DFT results

MnNi4Pt4 (I4/mmm) / r2SCAN / magnetic moment 0.91 Bohr magnetons per atom
Ag2BiTeO6 (R-3) / r2SCAN / magnetic moment 0.07 Bohr magnetons per atom